Simulation summary

LDA predicts that In6AlP5Sb2 (R3m) (remark: doubtful: it includes the strain energy of another functional's geometry) has a ΔH_f of -0.2 eV/atom.
r2SCAN predicts that Cl substituting for N in Cu3N (Pm-3m) (1 in 8) has a lattice parameter along the a axis of 3.781 Å, a mean dopant–neighbour distance over the 6 closest atoms of 2.695 Å and a relative change in mean atomic volume of -0.624 %.
PBEsol predicts that Sc4Ni3PtCu4Sn4 (P-43m) has a computed band-gap energy of 0.0 eV.
HSE06 gives Fe incorporated on the Ge sublattice (site 1 of 2) in germanium(IV) sulfide (GeS2) (Fdd2) (substitution level 1/12) a lattice parameter along the a axis of 10.63 Å, a b of 22.86 Å, a c of 8.643 Å, a mean dopant–neighbour distance over the 4 closest atoms of 2.251 Å and a relative change in mean atomic volume of 1.074 %.
PBEsol predicts that neutral interstitial O in VNbO4 (Pmma) (24-atom supercell, referenced to the pure elements) has a formation enthalpy of -1.6 eV.
HSE06 gives a neutral Ca antisite on the Ge site in calcium metagermanate (CaGeO3) (C2/c) (calculated in a cell of 40 atoms) a computed largest eigenvalue gap in the neighborhood of the Fermi level of 2.257 eV, a computed electronic gap between occupied and empty levels of 2.106 eV and a highest spin moment of any atom of 0.819 Bohr magnetons.
r2SCAN predicts that ScAuIn (P-6m2) has a mean density of states in a window of roughly ±0.2 eV centred on E_F of 0.725 states/eV per atom and an avg. Fermi velocity v_F of 4.418 10⁵ m/s.
HSE12s predicts that RhPd3 (I4/mmm) has a magnetic moment of 0.7 μB per atom.
r2SCAN predicts that a Mg2CdS2Se(010) slab (Cmc2_1) (10.7 Å slab) has an IP of 6.4 eV.
PBEsol gives a neutral Se monovacancy (next to 1 Mn and 2 Sn) in a sheet of MnSnSe4 (calculated in a cell of 36 atoms) a mean density of states in a window of roughly ±0.4 eV centred on E_F of 0.309 states/eV per atom, a spin polarization near the Fermi level of -25.69 % and a highest spin moment of any atom of 2.943 Bohr magnetons.
BEEF-vdW predicts that a neutral Ge monovacancy (next to 1 Pd and 3 Pt) in PtPdGe4 (R-3m) (24-atom supercell, referenced to the pure elements) (remark: doubtful: it includes the strain energy of another functional's geometry) has a formation enthalpy of 0.1 eV.
r2SCAN gives PdNb2S6 (C2/m) (remark: doubtful: it includes the strain energy of another functional's geometry) a ΔH_f of -0.9 eV/atom.
HISS predicts that a Ba2BiNbO6(010) slab (C2/m) (6.0 Å slab) has an IP of 6.8 eV.
vdW-DF-C09 gives an IrIn3(110) slab (Pnma) (8.3 Å slab) a work function φ of 4.1 eV.
r2SCAN+rVV10 predicts that a TaNiGe(001) slab (Pnma) (10.7 Å slab) has a work function φ of 4.4 eV.
HSE06 gives a neutral Cd-on-Te antisite in Cd7Se5Te2 (I-4m2) (28-atom cell) a computed largest eigenvalue gap in the neighborhood of the Fermi level of 0.771 eV, a computed electronic gap between occupied and empty levels of 0.038 eV and a highest spin moment of any atom of 0.043 Bohr magnetons.
r2SCAN predicts that the (11-20) surface of ScSnO2 (R-3m) (8.0 Å film) has an average nearest-neighbor distance of 2.094 Å, a slab thickness between the outermost nuclei of 6.333 Å and a shortest interatomic distance d_min of 1.996 Å.
LDA gives a RuRhAlSi(110) slab (F-43m) (4.2 Å slab) (remark: doubtful: it includes the strain energy of another functional's geometry) a specific surface energy of 2.2 J m⁻².
r2SCAN predicts that Ga incorporated on the Si sublattice (3-fold site) in dibarium silicide (Ba2Si) (P31m) (substitution level 1/9) has a lattice parameter along the a axis of 8.741 Å, a c of 5.237 Å, a mean dopant–neighbour distance over the 3 closest atoms of 3.274 Å and a relative change in mean atomic volume of 0.809 %.
vdW-DF2 gives an Y3AsS2(10-10) slab (P-3m1) (13.6 Å slab) (remark: doubtful: it includes the strain energy of another functional's geometry) a specific surface energy of 1.1 J m⁻².
HSE06 gives Ga substituting for In (next to 2 As and 2 Te) in AgIn3As2Te2 (P-4m2) (1 in 12) a computed largest eigenvalue gap in the neighborhood of the Fermi level of 0.533 eV and a computed electronic gap between occupied and empty levels of 0.533 eV.
r2SCAN gives the (11-20) surface of Nb2CN (P3m1) (7.7 Å film) an average nearest-neighbor distance of 2.099 Å, a slab thickness between the outermost nuclei of 6.407 Å and a shortest interatomic distance d_min of 2.017 Å.
rVV10 gives a neutral Cu antisite on the Rh site in RhCu (I4_1/amd) (32-atom supercell, Cu-rich conditions) (remark: doubtful: it includes the strain energy of another functional's geometry) a formation enthalpy of 0.0 eV.
PBEsol predicts that Cs substituting for Rb in Rb2TeO2F4 (I4/m) (1 in 8) has a computed largest eigenvalue gap in the neighborhood of the Fermi level of 3.288 eV and a computed electronic gap between occupied and empty levels of 3.288 eV.
PET-OMat-S (machine-learned potential) predicts that TaIrNiZn (I-4m2) has a volume of 14 A^3/atom.
HSE06 predicts that the (10-10) face of tantalum arsenide (TaAs) (P6_3/mmc) (17.3 Å slab) has a work function φ of 4.4 eV.
PBEsol+SOC predicts that a CoPtNi2(100) slab (I4/mmm) (3.6 Å slab) has a mean density of states in a window of roughly ±0.2 eV centred on E_F of 1.601 states/eV per atom, a highest spin moment of any atom of 1.980 Bohr magnetons and a magnitude of the largest atomic orbital magnetic moment of 0.097 Bohr magnetons.
r2SCAN+SOC predicts that a Zr2BN(001) slab (Cmcm) (8.0 Å slab) (remark: doubtful: it includes the strain energy of another functional's geometry) has a specific surface energy of 2.6 J m⁻².
r2SCAN gives Ge incorporated on the O sublattice in ilmenite cadmium metastannate (substitution level 1/24) a lattice parameter along the a axis of 5.596 Å, a c of 15.23 Å, a mean dopant–neighbour distance over the 3 closest atoms of 2.317 Å and a relative change in mean atomic volume of 4.840 %.
TASK gives a (001)-oriented film of MgHf4N5 (roughly 9 Å in thickness, corresponding to a {100} face of the cubic parent) a work function φ of 0.8 eV.
PBEsol predicts that an AuAl(100) slab (Pnma) (9.3 Å slab) has a specific surface energy of 1.3 J m⁻².
r2SCAN gives the (010) face of potassium nitrite (KNO2) (P2_1/c) (9.5 Å slab) an IP of 5.3 eV.